PET-OMat-S (machine-learned potential) gives hexagonal Hf3PdCoCuAl3 (P-6, hexagonal) a bulk modulus B of 133 GPa.
PET-OMat-S (machine-learned potential) gives Mg3ZnSeS2Te (C2) a polycrystalline shear modulus in the Voigt-Reuss-Hill approximation of 18.54 GPa, an E_VRH of 49.29 GPa, an ω_max(Γ) of the simulation cell of 351.6 cm^-1, a configurational energy relative to the ordered Pmm2 structure containing 57% unlike pairs of -2.315 meV atom⁻¹, a Poisson's ratio (Voigt–Reuss–Hill average) of 0.330 and a longitudinal wave speed c_L in a polycrystal of 4.698 km/s.
PBEsol predicts that tetragonal HfFe4Al8 (I4/mmm, tetragonal) (2.5 GPa) has a total magnetic moment per atom of 0.35 μB/atom.
LDA predicts that hexagonal AuNi2Sn3 (P6_3/mmc, hexagonal) (remark: doubtful: it includes the strain energy of another functional's geometry) has an E_f of -0.21 eV per atom.
LDA predicts that RuVCoGa (F-43m) has a density of states within about 0.2 eV of the Fermi energy of 1.051 states/eV per atom, a ⟨v_F⟩ of 1.747 10⁵ m/s, a spin polarization ratio near the Fermi energy of 56.22 % and a maximum site-projected spin moment of 0.537 Bohr magnetons.
MACE-MPA-0 (machine-learned potential) predicts that rhombohedral In2PbMnCl6 (R-3, rhombohedral) has a polycrystalline shear modulus in the Voigt-Reuss-Hill approximation of 7.96 GPa, an E_VRH of 21.47 GPa, a C11 of 36.75 GPa, a C12 of 23.35 GPa, a C13 of 17.32 GPa and a C33 of 28.42 GPa.
MACE-MPA-0+D3(BJ) (machine-learned potential) gives monoclinic CsNaZnS2 (C2/c, monoclinic) (+3% uniaxial deformation along [100]) a cell volume per atom of 26.0 Å³/atom.
HSE06 gives AgAlZrSe4 (I-4) a cell volume per atom of 28.7 Å³/atom.
TM predicts that orthorhombic Gd3NbO7 (C222_1, orthorhombic) (+1.5% shear, axes [010] and [100]) has a total magnetic moment per atom of 1.91 μB/atom.
r²SCAN predicts that α-TeVO4 (+1% isotropic strain within the (100) plane) has a distance from V to its farthest first-shell neighbor of 2.090 Å and a strain perpendicular to the (100) plane of -0.722 %.
TM predicts that tetragonal Mn4Fe2GeSi (P-4m2, tetragonal) (biaxially strained by -3.6% in the (001) plane, cell otherwise fixed) has a density of states within about 0.2 eV of the Fermi energy of 0.285 states/eV per atom, a spin polarization ratio near the Fermi energy of 58.52 % and a maximum site-projected spin moment of 2.134 Bohr magnetons.
SCAN+rVV10 gives cubic NiPt3Si8 (Pm-3m, cubic) (remark: doubtful) a refractive index at 589 nm of 3.598 and an imaginary refractive index (589 nm) of 1.612.
LDA gives trigonal CoCu2 (P-3m1, trigonal) (+1.5% isotropic strain within the (0001) plane) a density of states within about 0.2 eV of the Fermi energy of 0.844 states/eV per atom, a ⟨v_F⟩ of 3.653 10⁵ m/s, a spin polarization ratio near the Fermi energy of -56.04 %, a maximum site-projected spin moment of 1.451 Bohr magnetons, an E_MCA (positive: easy axis, negative: easy plane) of 0.018 meV atom⁻¹ and a MAE per unit volume (positive for easy-axis anisotropy) of 0.251 MJ/m³.
PET-OMAD-S+D3(BJ) (machine-learned potential) predicts that monoclinic Sc2YAlN4 (Cm, monoclinic) has an E_f of -1.86 eV per atom.
PBEsol gives monoclinic Mn2Fe3Co2Pt (C2/m, monoclinic) (+1.2% uniaxial deformation along [001]) a cell volume per atom of 12.0 Å³/atom.
HSE12s gives tetragonal Ti2WAl2 (P4/mbm, tetragonal) a cell volume per atom of 15.8 Å³/atom.
HSE06 predicts that orthorhombic Pb5Se2Te3 (Immm, orthorhombic) has a computed band-gap energy of 0.96 eV.
r²SCAN predicts that monoclinic HfTaSeTe3 (Pm, monoclinic) (+1% isotropic strain within the (001) plane) has a density of states within about 0.2 eV of the Fermi energy of 0.450 states/eV per atom.
r²SCAN+D3(BJ) predicts that monoclinic C2H6Cd (P2_1/c, monoclinic) has a computed lowest direct bandgap of 4.260 eV.
HSE06 predicts that SrAg2GeS2Se2 (P21212) has a cell volume per atom of 24.6 Å³/atom.
HSE12s gives rhombohedral ScCo2TaO6 (R3, rhombohedral) (remark: doubtful: the cells may be in different spin or electronic states, so their differences needn't come from the stated change) a total magnetic moment per atom of 0.20 μB/atom.
PBEsol gives monoclinic Y4Ag4Se3STe4 (Pm, monoclinic) (+5.4% shear, axes [001] and [010]) an electron band mass of 0.57 mₑ.
HSE06 gives Ba2MnZn2As2O2 (I4/mmm) (spins ferromagnetic) a maximum site-projected spin moment of 4.471 Bohr magnetons.
r²SCAN+D3(BJ) gives monoclinic In2AlTeSe2 (Cm, monoclinic) (biaxially strained by -3% in the (001) plane, cell otherwise fixed) a harmonic average of the effective mass of holes over crystal directions of 0.333 mₑ, a strain energy E_s of 17.35 meV atom⁻¹ and an average of the two in-plane principal stresses (tension taken as positive) of -3.251 GPa.
HSE06 gives Sn3ZnS4 (R-3m) a cell volume per atom of 22.4 Å³/atom.
r²SCAN predicts that an atomically thin sheet of chromium(III) oxychloride (CrOCl) (-0.5% in-plane uniaxial strain perpendicular to the shortest lattice vector) has a conduction band minimum below the vacuum level of 4.95 eV.
HSE06 predicts that orthorhombic SrLi2Cu (Cmcm, orthorhombic) has a bulk modulus B of 20 GPa.
rev-vdW-DF2 predicts that monoclinic Bi8TeSe3S2 (Pm, monoclinic) has an E_f of -0.28 eV per atom.
r²SCAN+D3(BJ) predicts that Ga2SeS (Cm) has an electron band mass of 0.32 mₑ.
PBEsol gives tetragonal Nd2MnReGa2 (P-4m2, tetragonal) an E_f of -0.14 eV per atom.
PBEsol gives HgCdSeTe (Fmm2) an E_f of -0.31 eV per atom.
PBEsol gives rhombohedral BaVCl6 (R-3, rhombohedral) (spin-parallel state) a total magnetic moment per atom of 0.13 μB/atom.